Computed values

SnGeSi4 (space group Imm2), -1.5% (001) biaxial strain by DFT-PBEsol → strain energy 4.560 meV/atom, average in-plane normal stress (+ tensile, − compressive) -2.157 GPa
Sc2Ge2Se2S3 (space group P3m1), -1% (0001) biaxial strain by r2SCAN+rVV10 → strain energy 1.820 meV/atom, average in-plane normal stress (+ tensile, − compressive) -1.364 GPa
orthorhombic perovskite BaTiO3, -0.5% (001) biaxial strain by rigid-ion Morse (force field) (remark: doubtful) → strain energy 0.698 meV/atom, average in-plane normal stress (+ tensile, − compressive) -1.756 GPa
PdNiZn2 (space group P4/mmm), under uniaxial strain of +1.6% in the [110] direction, other dimensions fixed by PET-OMat-S (machine-learned potential) → strain energy 2.328 meV/atom, axial stress under uniaxial loading (tensile positive) 3.456 GPa
InAlO3 (space group P63/mmc), +2% biaxial strain in the (10-10) plane, other dimensions held by PET-OMAD-S (machine-learned potential) → strain energy 11.28 meV/atom, average in-plane normal stress (+ tensile, − compressive) 7.897 GPa
theta-Al2O3, uniaxially strained by -1.6% along [010] by PET-OMat-S (machine-learned potential) → strain energy 2.802 meV/atom, axial stress under uniaxial loading (tensile positive) -5.792 GPa
Ag5Pb2O6 (space group P-31m), -0.5% (11-20) biaxial strain by PET-OMat-S (machine-learned potential) → strain energy 0.312 meV/atom, average in-plane normal stress (+ tensile, − compressive) -0.637 GPa
BaSrCu2O4 (space group Amm2), uniaxially strained by +1.6% along [100] by MACE-MPA-0 (machine-learned potential) → strain energy 1.760 meV/atom, axial stress under uniaxial loading (tensile positive) 2.181 GPa
HfSnS2Se2 (space group P2/m), +1% biaxial strain in the (100) plane by DFT (LDA) (remark: doubtful: it includes the strain energy of another functional's geometry) → strain energy 5.634 meV/atom
TiNbN2 (space group P4/mmm), +1.5% (001) biaxial strain by PET-MAD-S 1.6 (machine-learned potential) → strain energy 8.490 meV/atom, average in-plane normal stress (+ tensile, − compressive) 8.548 GPa
InGa6AlN8 (space group Pm), +1% (010) biaxial strain by GFN1-xTB (tight binding) → strain energy 1.540 meV/atom, average in-plane normal stress (+ tensile, − compressive) 1.837 GPa
alpha-Li2O, (111) plane strained biaxially by +1.6%, remaining dimensions unchanged by DFT-PBEsol → strain energy 1.877 meV/atom, average in-plane normal stress (+ tensile, − compressive) 3.058 GPa